First-principles data

## the reaction CHC* → CH* + C* on Al-terminated Al3Ta(110)
harmonic transition-state theory on optB88-vdW//rev-vdW-DF2 results
remark: the same calculation in rev-vdW-DF2 missed its lab check on barriers; the saddle has no imaginary mode on a rigid slab
log10(k<sub>f</sub>/s⁻¹) at 200 °C: 2.0
log10(k<sub>f</sub>/s⁻¹) at 300 °C: 3.9
log10(k<sub>f</sub>/s⁻¹) at 400 °C: 5.2
log10 of the reverse rate constant in s⁻¹ at 300 °C, per site at unit coverages: 9.4

## clean amorphous Al<sub>2</sub>O<sub>3</sub> surface, reaction AlCl3(NH3)* + 3 H* (on O) → Al vacancy holding 3 H + AlCl3(NH3)(g) at a top Al atom (originally bonded to 3 O), 1.11 nm² cell
HSE06-D3(BJ)//r²SCAN+rVV10 results
remark: not checked against measurements; a state may be metastable; one patch of a glass that a learned potential made
E<sub>des</sub> of the etch product: 2.57 eV

## β-Si<sub>3</sub>N<sub>4</sub>(0001) with surface densities of 6.0 nm⁻² for NH<sub>2</sub> and 6.0 nm⁻² for NH, band of the C-C stretch of CH3 bonded to C (mixed with the rock of CH3 bonded to C; one mode per cell) at the reacting site after the step N-H* + Hf(NEtMe)4 → N-Hf(NEtMe)3* + HNEtMe, 1.5 nm² cell
PBEsol results
remark: the product may have lower forms
avg. bond length (stretching bonds): 1.528 angstrom

## the gas-phase dissociative ionization e⁻ + Si2H5(NiPr2) → SiH2(NiPr2) + SiH3⁺ + 2 e⁻, parent molecule: (diisopropylamino)disilane
ωB97M-V//ωB97X-D3(BJ) results
remark: not checked against measurements
0 K thermochemical threshold energy: 11.15 eV

## initially bare cubic TaN(100), after adsorbing 15.6 F per nm², 0.77 nm² cell
r²SCAN+rVV10 results
remark: a rebuilt layer, which a real surface needn't reach; r2SCAN+rVV10's magnetism here may be an artefact; the slab may be too thin; the starting surface has a lower form
⟨q<sub>Bader</sub>⟩ before modification, lifted surface Ta bonded to 1 added F: 1.65 e
final mean Bader charge on lifted surface Ta with 1 bonds to added F: 2.33 e
mean interatomic distance r(Ta–N) in the unmodified structure for back bonds that remain intact when surface Ta binds 1 added F and is lifted: 2.233 angstrom
average post-modification Ta–N bond distance over the unbroken backbonds of lifted surface Ta coordinated to 1 added F: 2.214 angstrom

## amorphous SiO2 with 4.1 OH per nm², bis(ethylcyclopentadienyl)ruthenium adsorbed on a full inhibitor layer of butyl(dimethylamino)dimethylsilane (bound by SiMe2(nBu)(NMe2) + H* → SiC6H15* + C2H7N; 2.1 per nm²), 1.45 nm² cell
optB88-vdW//r²SCAN+rVV10 results
remark: not checked against measurements; one patch of a glass that a learned potential made; the slab has a lower form
molecular E<sub>ads</sub>, negative for exothermic adsorption: -0.98 eV

## bare a-InGaZnO<sub>4</sub>, O atom (in C5HF6O2; bonded to C, and to In of the surface) of reacted hexafluoroacetylacetone (enol) (split into C5HF6O2 (on In and Zn) and H (on O)), coverage 0.86 per nm²
r²SCAN on r²SCAN+rVV10 geometries results
remark: one small patch, and a learned potential made the glass; other products may be lower
ground-state q<sub>Bader</sub>(O): -1.21 e
Q<sub>Bader</sub> of O (final state, incl. core-hole charge): -0.73 e
adsorbate Bader electron gain in the core-hole state (overstates charge transfer): 0.21

## scandium trialuminide (Al<sub>3</sub>Sc) (Pm-3m), L12 structure, in tension along [110], other stresses relaxed
PBEsol results
remark: the same calculation in r2SCAN missed its lab check
ideal tensile strength (first maximum of the true stress): 10.3 GPa